formula  symmetry  case  theory  remark  average outward displacement of the defect's nearest neighbors [Å]  largest host-atom relaxation distance [Å]
rhombohedral LiF2H  R-3m  neutral F vacancy defect, cell size N_atoms = 32  r2SCAN  -  -0.548  0.548
trigonal IrMgRbCl6  P312  neutral Cl vacancy defect, cell size N_atoms = 27  r2SCAN  -  0.136  0.372
rhombohedral Ga2Ti5C3  R-3m  neutral Ti on the Ga site, cell size N_atoms = 40  r2SCAN  -  0.014  0.079
rhombohedral Pd3Se4  R-3m  neutral Se vacancy defect (site 2 of 2), cell size N_atoms = 28  r2SCAN+rVV10  -  -0.008  1.088
TiWMoAl  F-43m  neutral Al vacancy, 32-atom cell  r2SCAN  -  -0.219  0.434
monoclinic InSc2N3  C2/c  neutral Sc vacancy defect (site 2 of 2), cell size N_atoms = 36  r2SCAN  -  0.153  0.169
Pd9Cu2Bi  P4/mmm  neutral Bi-on-Cu antisite, 24-atom cell  r2SCAN  -  0.062  0.102
trigonal Sn2CuAu  P-3m1  neutral Cu vacancy defect (next to 1 Au, 1 Cu and 6 Sn), cell size N_atoms = 36  r2SCAN  -  -0.072  0.099
orthorhombic InNiCoSb  Pmma  neutral Co on the Sb site, cell size N_atoms = 32  r2SCAN  -  -0.019  0.124
InAl7As7Sb  Cm  neutral As vacancy (site 7 of 7), 48-atom cell  r2SCAN  -  -0.179  0.579
Sn4Ge3Si5  Pmm2  neutral Ge-on-Sn antisite (site 2 of 4), 24-atom cell  r2SCAN  -  -0.129  0.131
tetragonal Ni2HfB2  I4/mmm  neutral Ni vacancy defect, cell size N_atoms = 25  r2SCAN  -  0.013  0.060
Al2PAs  C2/m  neutral Al vacancy (next to 2 Al, 2 As and 4 P), 32-atom cell  r2SCAN  -  -0.063  0.404
Sr5InGe2  Fmmm  neutral Sr vacancy (14-fold site), 32-atom cell  r2SCAN  -  -0.068  0.261
rhombohedral ordered In0.25Al0.75P  R3m  neutral P vacancy defect (site 3 of 4), cell size N_atoms = 32  r2SCAN  -  -0.107  0.357
Co2AlGe  P4/mmm  neutral Al-on-Co antisite, 32-atom cell  r2SCAN  -  0.039  0.102
monoclinic Ge6STe5  Pm  neutral Ge vacancy defect (site 3 of 6), cell size N_atoms = 24  r2SCAN  -  0.009  0.646
tetragonal InZn3Pd4La2  P-4m2  neutral La on the Pd site (site 1 of 3), cell size N_atoms = 30  r2SCAN  -  0.297  0.364
AgAuSn  F-43m  neutral Sn vacancy, 24-atom cell  r2SCAN  -  0.049  0.073
La3ZnO  Imma  neutral La vacancy (13-fold site), 30-atom cell  r2SCAN  doubtful: a label or description may not fit the structure that was computed  0.158  0.596
monoclinic CaGeO3  C2/c  neutral Ca on the Ge site, cell size N_atoms = 40  HSE06  -  0.390  0.627
rhombohedral Pt2Ti2GeSi  R3m  neutral Ge vacancy defect (site 2 of 2), cell size N_atoms = 48  r2SCAN  -  0.026  0.036
trigonal Nb2TiPtS8  P3m1  neutral Nb vacancy defect (site 1 of 2), cell size N_atoms = 36  r2SCAN+D3(BJ)  -  -0.042  0.224
orthorhombic Zn2Au5Mn  Pbam  neutral Mn on the Zn site, cell size N_atoms = 32  r2SCAN  -  0.007  0.054
orthorhombic Sn3Cu4Au  Pmm2  neutral Sn on the Au site, cell size N_atoms = 32  r2SCAN  -  0.014  0.086
Ti4Nb3  P21/m  neutral Ti-on-Nb antisite (site 2 of 3), 28-atom cell  r2SCAN  -  -0.012  0.301
MgIn4Ga4  I4/mmm  neutral In-on-Ga antisite, 27-atom cell  r2SCAN  -  0.054  0.644
triclinic Mo4SSe3Te4  P1  neutral Se on the Mo site (next to 2 S, 2 Se and 2 Te), cell size N_atoms = 24  r2SCAN+rVV10  -  0.127  0.289
tetragonal Pt7Mo  I4/mmm  neutral Pt on the Mo site, cell size N_atoms = 40  r2SCAN  -  0.042  0.057
tetragonal GaPd2LaMg  I-4m2  neutral Ga on the La site, cell size N_atoms = 25  r2SCAN  -  -0.283  0.489
orthorhombic Zn6AuIr5  Immm  neutral Au on the Ir site (site 3 of 3), cell size N_atoms = 24  r2SCAN  -  0.057  0.065
rhombohedral Y8Si3PTe4  R-3m  neutral Te vacancy defect (site 2 of 2), cell size N_atoms = 32  r2SCAN  -  -0.024  0.050